Simulation summary

r2SCAN+SOC run on GeSi11 [P3m1, #156] finished: mh* (harmonic average over directions) = 0.225 m₀
PBE+D3(BJ) run on W4S3Se5 [P3m1], +2% biaxial strain in the (0001) plane finished: V/N = 19.5 Å³ per atom
PBE run on PdO [P63mc, #186] (remark: doubtful: a missing or small moment may come from starting with too little spin, or none) finished: total-energy difference E − E_P42/mmc = 461.7 meV/atom
PBE+D3(BJ) run on In3GaSe3S [P3m1, #156] finished: elastic stiffness constant C13 = 12.30 GPa, elastic stiffness constant C33 = 39.49 GPa, elastic stiffness constant C44 = 9.24 GPa